- Ta₃NbB (Cmcm, #63): r²SCAN+rVV10 energy of formation -0.3 eV/atom
- Sb₂Se (P3̄m1, #164): r²SCAN+D4 net moment 0.0 μB/atom
- Ca₃CdO₄ (Cmmm, #65): r²SCAN+rVV10 lattice thermal conductivity along a at 300 K by the Boltzmann equation in r2SCAN 11.00 W/(m K), lattice thermal conductivity along b at 300 K by the Boltzmann equation in r2SCAN 9.78 W/(m K), lattice thermal conductivity along c at 300 K by the Boltzmann equation in r2SCAN 12.58 W/(m K), free path beyond which half of the heat is carried at 300 K by the Boltzmann equation in r2SCAN 46.1 nm, mean lattice thermal conductivity with one isotope of each element at 300 K by the Boltzmann equation in r2SCAN 11.32 W/(m K), share of the heat-carrying phonons' scattering that is by four-phonon collisions at 300 K by the Boltzmann equation in r2SCAN 12.5 %
- Ti₃Al₂O (P4₁32, #213), temperature: 300: Boltzmann equation in PBEsol mean width of the phonons, as a share of their frequency, at 300 K by the Boltzmann equation in PBEsol 0.40 %, share of the lattice thermal conductivity that is tunnelling between modes at 300 K by the Boltzmann equation in PBEsol 2.00 %